First-principles data

According to r²SCAN+U, Y$_{3}$MnO$_{6}$ (No. 14) has a largest atomic moment of 3.37 μB, a magnetisation of 0.00 T and a lead of parallel spins over the best other order of -1 meV per magnetic atom.

At the r²SCAN+U level, YPtCrO$_{5}$ (No. 31) shows a largest atomic moment of 2.40 μB, a magnetisation of 0.00 T and a lead of parallel spins over the best other order of -4 meV per magnetic atom.

At the DFT-r2SCAN level, Al$_{2}$RuO$_{5}$ (No. 15) shows a largest atomic moment of 0.94 μB, a magnetisation of 0.00 T and a lead of parallel spins over the best other order of -216 meV per magnetic atom.

Experimentally, Co (P63/mmc) has an ordered moment of 1.72 μB (for Co, 0 K, neutron diffraction) and a saturation magnetisation of 1.759 T (hexagonal). At the DFT-r2SCAN level, hcp Co (P63/mmc) shows a largest atomic moment of 1.89 μB, a magnetisation of 1.92 T, a size of the spin polarisation at Fermi level of 68 % and a lead of parallel spins over the best other order of 141 meV per magnetic atom.

When MnV2O4 (spinel, Fd-3m) is measured, the saturation moment per atom is 0.3 μB. At the r²SCAN+U level, tetragonal spinel MnV$_{2}$O$_{4}$ (No. 88) shows a largest atomic moment of 4.02 μB, a magnetisation of 0.15 T and a lead of parallel spins over the best other order of -27 meV per magnetic atom.

At the DFT-r2SCAN level, Cr$_{4}$B (No. 115) shows a largest atomic moment of 2.43 μB, a magnetisation of 0.00 T and a size of the spin polarisation at Fermi level of 0.00 %.

At the DFT-r2SCAN level, TaNb7Mn16Sn8 (F-43m) shows a largest atomic moment of 3.56 μB, a magnetisation of 0.95 T, a size of the spin polarisation at Fermi level of 10 % and a lead of parallel spins over the best other order of 172 meV per magnetic atom.

According to r²SCAN+U, Fe$_{3}$AsO$_{6}$ (No. 8) has a largest atomic moment of 3.73 μB, a magnetisation of 0.00 T and a lead of parallel spins over the best other order of -203 meV per magnetic atom.